Calculated properties

Crystal	Functional	Remark	Result
Cc Cu2GeSe3(010) on Pnma MoO3(100)	r2SCAN+rVV10	-	work of separation 0.44 J/m^2; minimum interfacial distance 1.88 Å; interface dipole (ID) -1.62 eV
ZrB2(10-11) (P6/mmm) on a WC(10-10) (P-6m2) substrate	r2SCAN+rVV10	-	work of separation 4.31 J/m^2; minimum interfacial distance 1.61 Å; work function difference (ZrB2 minus WC) -1.28 eV
Nb5Te4(110) (I4/m) on a TiO2(100) (P4_2/mnm) substrate	r2SCAN+rVV10	this method failed a lab check: work of separation	work of separation 0.56 J/m^2
PbS(110) (Fm-3m) on a RbErO2(10-14) (R-3m) substrate	r2SCAN+rVV10	-	work of separation 0.56 J/m^2; minimum interfacial distance 2.36 Å; interface dipole (ID) 1.82 eV
SrNb4O6(001) (P4/mmm) on a KSnAs(10-10) (P6_3mc) substrate	r2SCAN+rVV10	this method failed a lab check: work of separation	work of separation 0.85 J/m^2
Pt2Si(100) (I4/mmm) on a Sr2TiO4(001) (I4/mmm) substrate	r2SCAN+rVV10	this method failed a lab check: work of separation	work of separation 1.40 J/m^2
FePt(001) (P4/mmm) on a ZnGa2Se4(100) (I-4) substrate	r2SCAN+rVV10	this method failed a lab check: work of separation	work of separation 1.92 J/m^2
SnO2(110) (P4_2/mnm) on a CaO2(001) (I4/mmm) substrate	r2SCAN+rVV10	-	work of separation 0.74 J/m^2; minimum interfacial distance 2.35 Å; interface dipole (ID) 0.58 eV
P-6m2 TaN(10-10) on F-43m SiGe(110)	r2SCAN+rVV10	this method failed a lab check: work of separation	work of separation 1.13 J/m^2
I4/m Ti4O5(100) on P63cm YInO3(10-10)	r2SCAN+rVV10	this method failed a lab check: work of separation	work of separation 2.86 J/m^2
HfIr3(111) (Pm-3m) on a TaSi2(0001) (P6_422) substrate	r2SCAN+rVV10	-	work of separation 5.41 J/m^2; minimum interfacial distance 2.43 Å; work function difference (HfIr3 minus TaSi2) 0.70 eV
HfSiS(001) (P4/nmm) on a GaP(100) (F-43m) substrate	r2SCAN+rVV10	this method failed a lab check: work of separation	work of separation 0.32 J/m^2
InSe(0001) (R3m) on a Bi2Te3(0001) (R-3m) substrate	r2SCAN+rVV10	-	work of separation 0.22 J/m^2; minimum interfacial distance 3.57 Å; interface dipole (ID) 0.01 eV
TaSi2(10-10) (P6_422) on a Bi(01-12) (R-3m) substrate	r2SCAN+rVV10	-	work of separation 1.64 J/m^2; minimum interfacial distance 2.75 Å; work function difference (TaSi2 minus Bi) -0.17 eV
Au(111) coating on antifluorite-type Na2O(111)	r2SCAN+rVV10	this method failed a lab check: a work of adhesion's change between two substrates	work of separation 0.66 J/m^2; interfacial work of adhesion (bounded above by 2γ of the metal) 0.66 J/m^2; contact angle 118 °
Cd(0001) (P6_3/mmc) on a Li(111) (Im-3m) substrate	r2SCAN+rVV10	-	work of separation 1.27 J/m^2; minimum interfacial distance 2.71 Å; work function difference (Cd minus Li) 0.94 eV
In(101) (I4/mmm) on a NiPS3(001) (C2/m) substrate	r2SCAN+rVV10	this method failed a lab check: work of separation	work of separation 0.40 J/m^2
Fe(110) coating on delafossite-type PdCoO2(01−11)	r2SCAN+rVV10	-	work of separation 3.07 J/m^2; interfacial work of adhesion (bounded above by 2γ of the metal) 3.07 J/m^2; contact angle 85 °; interfacial spacing d 1.33 Å
R-3m Sb(0001) on Pbcm TlF(100)	r2SCAN+rVV10	this method failed a lab check: work of separation	work of separation 0.30 J/m^2
Pt2B(0001) (P6_3/mmc) on a Ti4O5(100) (I4/m) substrate	r2SCAN+rVV10	-	work of separation 3.15 J/m^2; minimum interfacial distance 2.44 Å; work function difference (Pt2B minus Ti4O5) 2.62 eV
Re(0001) coating on MnP-type PdSi(011)	r2SCAN+rVV10	this method failed its lab check	work of separation 3.53 J/m^2; interfacial work of adhesion (bounded above by 2γ of the metal) 3.53 J/m^2; contact angle 84 °
NbIr(101) (P4/mmm) on a PdCoO2(0001) (R-3m) substrate	r2SCAN+rVV10	-	work of separation 5.62 J/m^2; minimum interfacial distance 2.69 Å; work function difference (NbIr minus PdCoO2) -0.06 eV
Pt2Si(101) (I4/mmm) on a SrSi6N8(010) (Imm2) substrate	r2SCAN+rVV10	this method failed a lab check: work of separation	work of separation 1.35 J/m^2
GaSe(0001) (P6_3/mmc) on a Ta3N5(001) (Cmcm) substrate	r2SCAN+rVV10	-	work of separation 0.42 J/m^2; minimum interfacial distance 2.98 Å; interface dipole (ID) -0.49 eV
Ni2Si(001) (Pnma) on a BaBiO3(111) (C2/m) substrate	r2SCAN+rVV10	this method failed a lab check: work of separation	work of separation 3.17 J/m^2
Ti5Al2C3(0001) (R-3m) on an AgAlS2(110) (I-42d) substrate	r2SCAN+rVV10	this method failed a lab check: work of separation	work of separation 2.84 J/m^2
BaTiO3(11-20) (R3m) on a SrNb2O6(010) (P2_1/c) substrate	r2SCAN+rVV10	-	work of separation 2.07 J/m^2; minimum interfacial distance 1.93 Å; interface dipole (ID) -0.08 eV
Al4C3(0001) (R-3m) on a GaSe(0001) (P6_3/mmc) substrate	r2SCAN+rVV10	-	work of separation 0.32 J/m^2; minimum interfacial distance 3.27 Å; interface dipole (ID) -0.04 eV
CaSO4(100) (Cmcm) on a Te(10-10) (P3_121) substrate	r2SCAN+rVV10	-	work of separation 0.27 J/m^2; minimum interfacial distance 3.40 Å; interface dipole (ID) 0.43 eV
CoAl(110) coating on N-terminated ε-Fe2N-type Ta2N(−12−11)	r2SCAN+rVV10	-	work of separation 3.63 J/m^2; interfacial work of adhesion (bounded above by 2γ of the metal) 3.63 J/m^2; contact angle 69 °; interfacial spacing d 1.41 Å
KLuS2(0001) (R-3m) on an InSe(0001) (R3m) substrate	r2SCAN+rVV10	-	work of separation 0.24 J/m^2; minimum interfacial distance 3.50 Å; interface dipole (ID) -1.99 eV
Ge2ON2(110) (Cmc2_1) on an AlP(110) (F-43m) substrate	r2SCAN+rVV10	-	work of separation 1.50 J/m^2; minimum interfacial distance 1.74 Å; interface dipole (ID) -0.06 eV